NiPS3 (C2/m), C_i⁰, 30-atom cell
functional: rev-vdW-DF2
largest shift of a host atom: 1.515 Å

ZrSe3 (P2_1/m), Vac_Zr⁰, 32-atom cell, Se-rich
functional: LDA
remark: doubtful: it includes the strain energy of another functional's geometry
formation energy: 2.32 eV

LiH2N (C2), Cd_Li (4-fold site), 1 in 8
functional: r²SCAN
remark: doubtful: it includes the strain energy of another functional's geometry
substitution energy: 3.49 eV

SrBiS2F, sheet
functional: WC
ionization energy: 5.13 eV

Ga4Se3S (Cm)
functional: rVV10
computed smallest direct gap: 0.524 eV

SnSiO4 (Pmn2_1)
functional: GGA-PBEsol
lattice constant a: 2.963 Å
lattice constant b: 9.105 Å
lattice constant c: 4.429 Å
density: 5.859 g/cm³
mean distance to the nearest neighbour: 1.861 Å
mean distance from Si to its 6 nearest neighbours: 1.840 Å

Hf2ZrSn3N8 (C2/m)
functional: LDA
remark: doubtful: it includes the strain energy of another functional's geometry
formation energy: -0.98 eV/atom

1T-LiTiS2 (P-3m1), Li_Ti⁰, 36-atom cell, from the pure elements
functional: PET-MAD-S 1.6 (machine-learned potential)
formation energy: 1.10 eV

zincblende SiGe(110) surface, 7.9 Å film, hydrogen-capped
functional: GGA-PBE
electron affinity: 3.21 eV

Mo2S3Te (Cm)
functional: PET-OMat-S+D3(BJ) (machine-learned potential)
bulk modulus: 57 GPa

hexagonal ZnTe(10-10) surface (P6_3mc), 14.8 Å film
functional: rev-vdW-DF2
ionization energy: 5.25 eV
experiment: ZnTe (F-43m): ionisation energy 5.79 eV

AlBAs2(11-20) surface (R3m), 3.7 Å film
functional: r²SCAN
remark: doubtful: it includes the strain energy of another functional's geometry
surface energy: 0.51 J/m2

Fe2PtNi (C2/m), (010) surface, 4.0 Å film
functional: PET-OMat-S (machine-learned potential)
surface energy: 2.12 J/m2

Pb4SSe2Te, 2D form
functional: r²SCAN
remark: doubtful
electron affinity: 3.12 eV

Sn3SiGe4 (P-43m)
functional: PET-OMAD-S (machine-learned potential)
bulk modulus: 54 GPa

Na2GeO3 (Cmc2_1)
functional: AM05
formation energy: -1.76 eV/atom